First-principles data

Compound, Space group, Theory, Optical absorption per unit volume of a small spherical particle in water between 400 and 700 nm [μm²/μm³], Optical absorption per unit volume of a small spherical particle in water between 700 and 1350 nm [μm²/μm³]
ordered YTe0.75Se0.25, R-3m, r²SCAN+rVV10, 33, 9.7
Mg3Ni2RhIn3 intermetallic, P-62m, r²SCAN, 15, 5.2
La3Cu2In, P4/mmm, r²SCAN, 20, 6.1
BaIrZn2Ga, P4/mmm, r²SCAN, 8.2, 3.1
Bi3Te (bismuth telluride), Pmm2, r²SCAN+rVV10, 5.7, 0.94
Y4CoAg3 intermetallic, P4/mmm, r²SCAN, 26, 9.6
Y2Ni4In3, Cmce, r²SCAN, 18, 6.1
Sr2Ni2Si (strontium nickel silicide), R-3m, r²SCAN+rVV10, 33, 9.5
Sc2Fe3Al intermetallic, P63/mmc, r²SCAN, 15, 4.3
Hf4MnRu3 intermetallic, P4/mmm, r²SCAN, 9.5, 4.3
Ta2RhS6 (tantalum rhodium sulfide), C2/m, r²SCAN+rVV10, 8.8, 6.4
CaZrFe4Si4 (calcium zirconium iron silicide), P4/mmm, r²SCAN, 18, 5.8